Simulation summary

[r2SCAN meta-GGA] Ca4PS2Br [P2/m]: b-axis hole mass m_h,b = 0.27 m_0, hole effective mass along a direction 7° from [101] = 2.1 m_0, hole effective mass along a direction 7° from [10−1] = 3.7 m_0
[r²SCAN+rVV10] Y6Sb3AsSe2 [C2/m]: electronic DOS at the Fermi energy = 0.28 per eV per atom